Within r²SCAN+rVV10 with HSE06 band edges, R3m KNO3(11-20)/Fm-3m BaSe(100) is found to have a valence offset (film less substrate) of -3.12 eV and a conduction offset (film less substrate) of -0.732 eV. P-6m2 WN(10-10) on R-3m CdCN2(11-20), fit 3 was studied in r²SCAN+rVV10, where its shortest distance across equals 2.25 Å and its interface dipole equals 1.53 eV.